[r2SCAN on r2SCAN+rVV10 geometries] unsupported 2-cation-layer ZrO2 (001) slab cleaved from the monoclinic P21/c phase, 2 H2O(ads) per side per cell, cell area 27 Å² (remark: the same calculation in r2SCAN+rVV10 missed its lab check): surface energy (mean of both faces, relative to the crystal and free H2O at 0 K) = -0.09 J/m², E_ads per H2O on the clean slab (negative if exothermic) = -1.592 eV
[r2SCAN on r2SCAN+rVV10 geometries] free-standing (001) slab of antipolar orthorhombic (Pbca) HfO2 with 4 cation layers, orientation given in the axes of a 10.0 × 5.2 × 5.0 Å cell, both faces clean (remark: not checked against measurements): surface energy (mean of both faces) = 1.92 J/m², energy with respect to the bulk monoclinic (P21/c) phase = 823.4 meV per cation, total energy of the corresponding bulk phase relative to the bulk m-phase (P21/c) = 44.1 meV per cation, absolute electrostatic potential energy difference between the vacuum regions on either side of the slab = 0.00 eV
[PBEsol in Quantum ESPRESSO on r2SCAN+rVV10 geometries] isolated slab with 7 metal-atom layers built from bulk P42/nmc Hf0.5Zr0.5O2 in the (001) orientation, indices defined for lattice constants 3.6, 3.6, 5.2 Å, hafnium and zirconium occupying alternate planes, nothing adsorbed (remark: not checked against measurements): surface energy (mean of both faces) = 1.39 J/m²